DFT results

r2SCAN meta-GGA predicts that Ni$_4$CuZn$_3$ [R$\bar{3}$m] has an Im ε$_{inter}$ at ħω = 3 eV of 7.8 and an Im ε$_{inter}$ at ħω = 5 eV of 8.0.
r2SCAN+rVV10 gives SrPtBi [Pnma] a spectral reflectance R(λ) at 450 nm of 44 %, a spectral reflectance R(λ) at 550 nm of 43 %, a spectral reflectance R(λ) at 633 nm of 44 % and a spectral reflectance R(λ) at 650 nm of 45 %.
r2SCAN+rVV10 gives Sr$_3$Au$_2$Sb$_2$ [C2/m] a mean Bader charge on strontium atoms of 1.40 e, a mean Bader charge on gold atoms of -0.89 e and a mean Bader charge on antimony atoms of -1.22 e.
r2SCAN meta-GGA predicts that PaFe4P12 [Im-3] has a Pa magnetic moment of 0.77 μ_B.
r2SCAN meta-GGA gives Zr$_4$MnBi$_2$ [I4/mcm] a partial DOS of Zr 4d states at E$_F$ per eV and Zr atom of 0.58, a partial DOS of Mn 3d states at E$_F$ per eV and Mn atom of 0.27, a partial DOS of Bi 6s states at E$_F$ per eV and Bi atom of 0.005 and a partial DOS of Bi 6p states at E$_F$ per eV and Bi atom of 0.070.
r2SCAN meta-GGA gives Mg5Cu6Zn [Immm] a volume of 14.7 Å³ per atom.
r2SCAN meta-GGA gives the 119Sn Mössbauer spectrum of Ca$_2$Zn$_6$Sn [P$\bar{3}$m1] a chemical isomer shift of tin relative to SnO$_2$ or CaSnO$_3$ of 1.82 mm/s, a ΔE$_Q$(Sn) of -0.39 mm/s, an EFG V$_{zz}$ (Sn) of 4.70 ×10²¹ V/m² and an EFG asymmetry parameter η at the Sn site of 0.00.
r2SCAN meta-GGA predicts that Ag$_2$Au$_6$Zn$_3$ [C2/m] has a ratio of absorption cross-section to particle volume for a small sphere suspended in water at wavelengths of 400 to 700 nm of 26 μm²/μm³ and a ratio of absorption cross-section to particle volume for a small sphere suspended in water at wavelengths of 700 to 1350 nm of 1.5 μm²/μm³.